| Crystal | Symmetry | Theory | Magnetic moment per atom [Bohr magnetons per atom] |
|---|---|---|---|
| Ti5HgB8 | Pmmm | DFT-r2SCAN | 0.00 |
| Sr2CsI5 | Cmcm | DFT-HSE06 | 0.00 |